Simulation summary

- BaPd$_{4}$SnP$_{2}$ (space group P4/mmm), P$_\text{Sn}$ (q = 0) defect, 32-atom cell, μ$_{i}$ = μ$_{i}$(pure element): DFT-r2SCAN energy of formation 0.47 eV
- CaMg2Co9 (space group R-3m), neutral Mg-on-Co antisite (site 2 of 3), 36-atom cell, from the pure elements: optPBE-vdW (remark: doubtful: it includes the strain energy of another functional's geometry) energy of formation 0.50 eV
- Sr$_{2}$OsH$_{6}$ (space group Fm$\bar{3}$m), Os$_\text{i}$ (q = 0) defect, 72-atom cell, μ$_{i}$ = μ$_{i}$(pure element): DFT (LDA) (remark: doubtful: it includes the strain energy of another functional's geometry) energy of formation 3.96 eV
- Pb$_{6}$SnSe$_{4}$Te$_{3}$ (space group Cm), v$_\text{Se}$ (q = 0) defect (site 2 of 4), 42-atom cell, μ$_{i}$ = μ$_{i}$(pure element): DFT-r2SCAN energy of formation 2.40 eV
- La6CoTe2 (space group P31m), neutral Co-on-Te antisite, 27-atom cell, from the pure elements: DFT-HSE06 (remark: doubtful: it includes the strain energy of another functional's geometry) energy of formation 5.56 eV
- BaHfAs$_{2}$ (space group P6$_{3}$/mmc), v$_\text{Ba}$ (q = 0) defect, 32-atom cell, μ$_{i}$ = μ$_{i}$(pure element): MACE-MPA-0 (machine-learned potential) energy of formation 3.01 eV
- PbRu$_{2}$ZrO$_{6}$ (space group R3), v$_\text{Zr}$ (q = 0) defect, 40-atom cell, μ$_{i}$ = μ$_{i}$(pure element): DFT-PBEsol (remark: doubtful) energy of formation 6.05 eV
- Sc2Rh6B (space group Fm-3m), neutral B interstitial, 36-atom cell, from the pure elements: r²SCAN+SOC (remark: doubtful: it includes the strain energy of another functional's geometry) energy of formation 0.28 eV
- PtPd$_{4}$Cu$_{3}$ (space group Pmma), Pd$_\text{Pt}$ (q = 0) defect, 32-atom cell, μ$_{i}$ = μ$_{i}$(pure element): DFT (LDA) (remark: doubtful: it includes the strain energy of another functional's geometry) energy of formation 0.13 eV
- ThTa2O7 (space group P-1), neutral O vacancy (site 4 of 7), 40-atom cell, from the pure elements: BEEF-vdW (remark: doubtful: it includes the strain energy of another functional's geometry) energy of formation 5.58 eV
- ZrTiAs2 (space group R3m), neutral Ti vacancy, 28-atom cell, from the pure elements: GAM (remark: doubtful: it includes the strain energy of another functional's geometry) energy of formation 1.45 eV
- Au$_{2}$Ag (space group Pnma), v$_\text{Au}$ (q = 0) defect (site 2 of 2), 24-atom simulation cell, Au-rich chemical potentials: r²SCAN+SOC (remark: doubtful: it includes the strain energy of another functional's geometry) energy of formation 0.74 eV
- KTaO$_{3}$ (space group Cmmm), v$_\text{O}$ (q = 0) defect (site 3 of 3), 30-atom cell, μ$_{i}$ = μ$_{i}$(pure element): r²SCAN+D3(BJ) energy of formation 6.76 eV
- ZnBi2MnO6 (space group R3), neutral Zn-on-Bi antisite (site 1 of 2), 30-atom cell, from the pure elements: r²SCAN+rVV10 energy of formation 1.12 eV
- K2CdSn (space group Cmcm), neutral Cd vacancy, 32-atom cell, from the pure elements: r²SCAN+D3(BJ) energy of formation 1.44 eV
- MgZn5S5Se (space group Cm), neutral Zn vacancy (site 1 of 5), 36-atom cell, from the pure elements: DFT-PBEsol (remark: doubtful) energy of formation 3.80 eV
- Sc$_{2}$HfPt$_{9}$ (space group P4/mmm), v$_\text{Pt}$ (q = 0) defect (site 4 of 4), 24-atom cell, μ$_{i}$ = μ$_{i}$(pure element): r²SCAN-L (remark: doubtful: it includes the strain energy of another functional's geometry) energy of formation 1.75 eV
- Cd$_{2}$Hg$_{2}$SSe$_{3}$ (space group R3m), Se$_\text{S}$ (q = 0) defect, 32-atom cell, μ$_{i}$ = μ$_{i}$(pure element): DFT-PBEsol energy of formation 0.07 eV
- In$_{6}$P$_{2}$As$_{3}$Sb (space group C2), v$_\text{As}$ (q = 0) defect (site 2 of 3), 36-atom cell, μ$_{i}$ = μ$_{i}$(pure element): DFT-PBEsol energy of formation 2.31 eV
- VRh7 (space group Fm-3m), neutral V vacancy, 32-atom cell, Rh-rich: PET-OMat-S (machine-learned potential) energy of formation 0.86 eV
- W2Ru5Co (space group Amm2), neutral Co vacancy, 32-atom cell, from the pure elements: DFT-r2SCAN energy of formation 2.33 eV
- Sc$_{3}$PTe (space group P$\bar{1}$), O$_\text{i}$ (q = 0) defect, 30-atom cell, μ$_{i}$ = μ$_{i}$(pure element): DFT-HSE06 (remark: doubtful: it includes the strain energy of another functional's geometry) energy of formation -5.46 eV
- Ga$_{2}$AlAs$_{2}$Sb (space group Pm), v$_\text{As}$ (q = 0) defect (site 2 of 4), 24-atom cell, μ$_{i}$ = μ$_{i}$(pure element): PBEsol+D3(BJ) (remark: doubtful: it includes the strain energy of another functional's geometry) energy of formation 3.56 eV
- La2Ir3NiP4 (space group P-4m2), neutral La vacancy, 40-atom cell, from the pure elements: optB88-vdW (remark: doubtful: it includes the strain energy of another functional's geometry) energy of formation 4.78 eV